Crystal & Symmetry & Theory & Result \\
\hline
Se4 Si1 Zr1 & #88 & HSE & computed smallest direct gap 1.025 eV \\
Hf1 N4 Ru3 & #12 & vdW-DF-cx & formation energy -0.37 eV/atom \\